First-principles data

Task: estimate the DFT-PBEsol result for ordered MgSn₀.₅Ge₀.₅O₃ (space group Cm) (1:1 superlattice).
Answer: mean separation ⟨d⟩ between germanium and its 4 closest neighbors 1.801 angstrom and mean separation ⟨d⟩ between tin and its 4 closest neighbors 2.056 angstrom